Calculated properties

transition-state theory on rev-vdW-DF2//r2SCAN+rVV10 run on methylated amorphous SiO2 (a model of SiOCH), with 2.8 Si-CH3 and 1.4 OH per nm², reaction iPrOH → OiPr* + H* (by O-H scission, opening one of the surface's Si-O bonds; iPrOH = isopropanol), 1.45 nm² cell, gas at 10 Pa (remark: this method missed its lab check on sticking probabilities; one patch of a glass that a learned potential made; the product can fall back, so it assumes a further step that takes 1 s; the slab may have a lower form; with estimated vibrations) finished: log10 of the net rate per site in s⁻¹ at 150 °C, ignoring competing reactions = -13.5, log10 of the net rate per site in s⁻¹ at 250 °C, ignoring competing reactions = -13.7, log10 of the net rate per site in s⁻¹ at 350 °C, ignoring competing reactions = -13.8, log10 of the net rate per site in s⁻¹ at 450 °C, ignoring competing reactions = -13.8
transition-state theory on rev-vdW-DF2//r2SCAN+rVV10 run on amorphous Si3N4 surface with 4.3 NH2 nm⁻² and 4.3 NH nm⁻², reaction [C2F3O2]* + Hf(NMe2)4 → NMe2* + [C2F3O2]Hf(NMe2)3 (Hf(NMe2)4 = tetrakis(dimethylamido)hafnium) at a full inhibitor layer of CF3COOH (bound by CF3COOH + NH2* → C2O2F3* + NH3; 3.4 per nm²), less one molecule per cell,, 1.16 nm² periodic slab, gas held at 10 Pa (remark: not checked against measurements; an unconfirmed saddle; its edge-sharing tetrahedra may be unusually reactive; one patch of a glass that a learned potential made; the slab has a lower form; with estimated vibrations) finished: log10 of the net rate per site in s⁻¹ at 150 °C, ignoring competing reactions = -25.3, log10 of the net rate per site in s⁻¹ at 250 °C, ignoring competing reactions = -21.6, log10 of the net rate per site in s⁻¹ at 350 °C, ignoring competing reactions = -19.1
transition-state theory on rev-vdW-DF2//r2SCAN+rVV10 run on bare W(110) slab, reaction [C5H4N]* + Hf(OtBu)4 → OtBu* + [C5H4N]Hf(OtBu)3* (Hf(OtBu)4 = tetrakis(tert-butoxo)hafnium) at a full inhibitor layer of pyridine (bound by pyridine → C5H4N* + ½ H2; 4.7 per nm²), less one molecule per cell,, 1.48 nm² periodic slab, gas held at 10 Pa (remark: not checked against measurements; from a constrained structure, not a true saddle; the final products' energy is unknown; with estimated vibrations) finished: log10 of the net rate per site in s⁻¹ at 150 °C, ignoring competing reactions = -42.9, log10 of the net rate per site in s⁻¹ at 250 °C, ignoring competing reactions = -36.2, log10 of the net rate per site in s⁻¹ at 350 °C, ignoring competing reactions = -31.5
transition-state theory on optB88-vdW//r2SCAN+rVV10 run on bare Ru(0001) slab, reaction RuCp2 → C10H9Ru* + H* (by C-H scission; RuCp2 = bis(cyclopentadienyl)ruthenium) at a full inhibitor layer of (dimethylamino)trimethylsilane (bound by SiMe3(NMe2) → SiC5H14N* + ½ H2; 1.9 per nm²), 1.57 nm² periodic slab, gas held at 10 Pa (remark: not checked against measurements; an unconfirmed saddle; assumes that the H is carried off; the inhibitors move aside, over an unknown barrier; with estimated vibrations) finished: log10 of the net rate per site in s⁻¹ at 150 °C, ignoring competing reactions = 1.1, log10 of the net rate per site in s⁻¹ at 250 °C, ignoring competing reactions = 0.8, log10 of the net rate per site in s⁻¹ at 350 °C, ignoring competing reactions = 0.7
transition-state theory on ωB97M-V//r2SCAN+rVV10 run on a-Al2O3 with a surface OH coverage of 7.2 per nm², reaction O-H* + MoO2Br2 → O-MoO2Br* + HBr at a full inhibitor layer of acetic acid (bound by AcOH + OH* → C2H3O2* + H2O; 5.4 per nm²), 1.11 nm² periodic slab, gas held at 10 Pa (remark: not checked against measurements; one patch of a glass that a learned potential made; the reference layer relaxed to a lower form; the slab has a lower form; with estimated vibrations) finished: log10 of the net rate per site in s⁻¹ at 250 °C, ignoring competing reactions = -9.2, log10 of the net rate per site in s⁻¹ at 400 °C, ignoring competing reactions = -7.3, log10 of the net rate per site in s⁻¹ at 550 °C, ignoring competing reactions = -6.1